Computed values

r²SCAN gives a dilute Ga solute in tetragonal WSi2 (I4/mmm) (remark: it replaces Si) an enthalpy of dissolution per solute atom at saturation of 0.13 eV and a ΔV on adding the solute of 2.3 Å³ per solute atom.
r²SCAN predicts that a single palladium impurity atom in Ge3SiTi2 (C222_1) (remark: it replaces Si) has an enthalpy of dissolution per solute atom at saturation of 1.35 eV and a ΔV on adding the solute of 6.0 Å³ per solute atom.
r²SCAN predicts that a single silicon impurity atom in dimolybdenum carbide (P-31m) (remark: it replaces Mo) has an enthalpy of dissolution per solute atom at saturation of 2.95 eV and a ΔV on adding the solute of -3.1 Å³ per solute atom.
r²SCAN predicts that a dilute Mo solute in C40 TaSi2 (P6222) (remark: it replaces Ta) has an enthalpy of dissolution per solute atom at saturation of 0.26 eV, a ΔV on adding the solute of -3.1 Å³ per solute atom and a vacancy–solute binding energy at the most strongly binding neighbor site of 0.18 eV.
r2SCAN+rVV10 gives a dilute W solute in 3R-NbSe2 (R3m) (remark: it replaces Nb) an enthalpy of dissolution per solute atom at saturation of 0.15 eV, a ΔV on adding the solute of -4.7 Å³ per solute atom and an impurity moment μ_imp of -0.1 μ_B.
r²SCAN predicts that a dilute Mn solute in BaNi9As5 (P63/mmc) (remark: it replaces Ni) has an enthalpy of dissolution per solute atom at saturation of 0.47 eV, a ΔV on adding the solute of 4.9 Å³ per solute atom and an impurity moment μ_imp of 3.5 μ_B.
r²SCAN gives a single silicon impurity atom in N8Ti7V (Fm-3m) (remark: it replaces Ti) an enthalpy of dissolution per solute atom at saturation of 2.15 eV and a ΔV on adding the solute of -2.6 Å³ per solute atom.
r²SCAN gives a single germanium impurity atom in AuMnSb (F-43m) (remark: it replaces Sb) an enthalpy of dissolution per solute atom at saturation of 0.00 eV and a ΔV on adding the solute of -8.6 Å³ per solute atom.
r²SCAN gives a single iron impurity atom in cubic Laves phase LaNi2 (remark: it replaces Ni) an enthalpy of dissolution per solute atom at saturation of 0.59 eV, a ΔV on adding the solute of 4.1 Å³ per solute atom and an impurity moment μ_imp of 2.8 μ_B.
r²SCAN gives dilute F replacing O in Ba2Mn3O2Sb2 (I4/mmm) an enthalpy of dissolution per solute atom at saturation of 1.02 eV and a ΔV on adding the solute of 5.6 Å³ per solute atom.
r²SCAN gives a single aluminum impurity atom in Ba4NbO12Rh3 (R-3m) (remark: it replaces Rh) an enthalpy of dissolution per solute atom at saturation of 0.17 eV and a ΔV on adding the solute of -2.6 Å³ per solute atom.
r²SCAN predicts that a single manganese impurity atom in τ-phase B6Co21U2 (remark: it replaces Co) has an enthalpy of dissolution per solute atom at saturation of -0.15 eV, a ΔV on adding the solute of 2.5 Å³ per solute atom and an impurity moment μ_imp of 3.5 μ_B.
r²SCAN predicts that a single silicon impurity atom in tetragonal tungsten monoboride (remark: it replaces B) has an enthalpy of dissolution per solute atom at saturation of 2.10 eV and a ΔV on adding the solute of 7.5 Å³ per solute atom.
r²SCAN gives a single cobalt impurity atom in distrontium rhodate (I4/mmm) (remark: it replaces Rh) an enthalpy of dissolution per solute atom at saturation of 0.10 eV, a ΔV on adding the solute of -2.4 Å³ per solute atom and an impurity moment μ_imp of 2.9 μ_B.
r²SCAN predicts that a dilute B solute on Ge's site in Cr3Ge (Pm-3n) has an enthalpy of dissolution per solute atom at saturation of 1.72 eV and a ΔV on adding the solute of -16.0 Å³ per solute atom.
r²SCAN predicts that a single tellurium impurity atom in rock-salt titanium carbide (Fm-3m) (remark: it replaces C) has an enthalpy of dissolution per solute atom at saturation of 5.64 eV, a ΔV on adding the solute of 21.2 Å³ per solute atom and a vacancy–solute binding energy at the most strongly binding neighbor site of 0.14 eV.